Calculated properties

With r²SCAN, we obtain for Cu9O48Ta16 (space group Fmmm, no. 69) a modulus of rigidity (G) of 104 GPa and an elastic modulus of 267 GPa.

Calculations on (KrF2)(ClF5) (space group P212121) with r2SCAN+rVV10 yield a modulus of rigidity (G) of 4 GPa and an elastic modulus of 11 GPa.

With r²SCAN, we obtain for Ga3Pd4Sc (space group R3, no. 146) a modulus of rigidity (G) of 50 GPa and an elastic modulus of 134 GPa.

Calculations on CuF7Ni (space group C2/c, no. 15) with r²SCAN yield a modulus of rigidity (G) of 31 GPa and an elastic modulus of 74 GPa.